First-principles data

r2SCAN+rVV10 predicts that Fe<sub>4</sub>HoB (P6/mmm, hexagonal) (remark: 4f levels left out) has a calculated band gap of 0.00 eV.